Computed values

1. CoPd5 intermetallic [P-62m, hexagonal]: PBEsol+DMFT largest paramagnetic-state d-shell local moment at long times 1.952 Bohr magnetons, highest instantaneous on-site magnetic moment of the d electrons 2.075 Bohr magnetons
2. WPtRu intermetallic [P4/nmm, tetragonal]: PBEsol+DMFT largest paramagnetic-state d-shell local moment at long times 0.146 Bohr magnetons, highest instantaneous on-site magnetic moment of the d electrons 1.589 Bohr magnetons, quasiparticle mass enhancement 1.126
3. orthorhombic CuGeO3, +1% equibiaxial strain in (001): PBEsol+DMFT (remark: not the ground state) largest paramagnetic-state d-shell local moment at long times 0.864 Bohr magnetons, highest instantaneous on-site magnetic moment of the d electrons 0.942 Bohr magnetons
4. antiperovskite ZnMn3N: PBEsol+DMFT largest paramagnetic-state d-shell local moment at long times 3.057 Bohr magnetons, highest instantaneous on-site magnetic moment of the d electrons 3.329 Bohr magnetons
5. TiBr2 [R3m]: PBEsol+DMFT largest paramagnetic-state d-shell local moment at long times 0.030 Bohr magnetons, highest instantaneous on-site magnetic moment of the d electrons 1.603 Bohr magnetons
6. IrPd intermetallic [P-6m2, hexagonal]: PBEsol+DMFT largest paramagnetic-state d-shell local moment at long times 0.062 Bohr magnetons, highest instantaneous on-site magnetic moment of the d electrons 0.777 Bohr magnetons, quasiparticle mass enhancement 1.045
7. Ni4AgSb (nickel silver antimonide) [C2/m, monoclinic]: PBEsol+DMFT largest paramagnetic-state d-shell local moment at long times 0.189 Bohr magnetons, highest instantaneous on-site magnetic moment of the d electrons 0.982 Bohr magnetons, quasiparticle mass enhancement 1.726
8. Nb5AlC2 (niobium aluminum carbide) [P-6m2, hexagonal]: PBEsol+DMFT largest paramagnetic-state d-shell local moment at long times 0.153 Bohr magnetons, highest instantaneous on-site magnetic moment of the d electrons 1.778 Bohr magnetons, quasiparticle mass enhancement 1.098
9. CaRhO6Cl [P312]: PBEsol+DMFT largest paramagnetic-state d-shell local moment at long times 0.031 Bohr magnetons, highest instantaneous on-site magnetic moment of the d electrons 1.137 Bohr magnetons
10. Ti3Zn2Cd [Cmmm]: PBEsol+DMFT largest paramagnetic-state d-shell local moment at long times 0.583 Bohr magnetons, highest instantaneous on-site magnetic moment of the d electrons 1.808 Bohr magnetons, quasiparticle mass enhancement 1.608
11. LaNiCu2 intermetallic [R-3m, rhombohedral]: PBEsol+DMFT largest paramagnetic-state d-shell local moment at long times 0.145 Bohr magnetons, highest instantaneous on-site magnetic moment of the d electrons 0.985 Bohr magnetons, quasiparticle mass enhancement 1.289
12. Mn2NiSi (manganese nickel silicide) [P4/mmm, tetragonal]: PBEsol+DMFT largest paramagnetic-state d-shell local moment at long times 1.992 Bohr magnetons, highest instantaneous on-site magnetic moment of the d electrons 2.643 Bohr magnetons
13. Ti3Cu intermetallic [Fm-3m, cubic], with the lattice vectors of Ti3Ir: PBEsol+DMFT largest paramagnetic-state d-shell local moment at long times 0.757 Bohr magnetons, highest instantaneous on-site magnetic moment of the d electrons 1.827 Bohr magnetons, quasiparticle mass enhancement 1.471
14. CaCo2SiGa [I4mm, tetragonal]: PBEsol+DMFT largest paramagnetic-state d-shell local moment at long times 0.111 Bohr magnetons, highest instantaneous on-site magnetic moment of the d electrons 1.374 Bohr magnetons, quasiparticle mass enhancement 1.271
15. MnCa2TeO6 [Fm-3m, cubic]: PBEsol+DMFT (remark: not the ground state) largest paramagnetic-state d-shell local moment at long times 4.738 Bohr magnetons, highest instantaneous on-site magnetic moment of the d electrons 4.766 Bohr magnetons
16. Sr2CoAuN (strontium cobalt gold nitride) [P4/mmm, tetragonal]: PBEsol+DMFT largest paramagnetic-state d-shell local moment at long times 0.826 Bohr magnetons, highest instantaneous on-site magnetic moment of the d electrons 1.675 Bohr magnetons, quasiparticle mass enhancement 2.112